| compound | symmetry | theory | bulk modulus [GPa] |
|---|---|---|---|
| Mo2RuAl4B2 | I-4m2 | r²SCAN | 209 |
| PbZr4S7 | R-3m | r2SCAN+rVV10 | 46 |
| ScIrSi | Pnma | r²SCAN | 181 |
| Sr2NdO3 | Immm | r2SCAN+rVV10 | 114 |